DFT results

r²SCAN run on BeZnSe2 (#8) finished: elastic constant (C46) = -2.9 GPa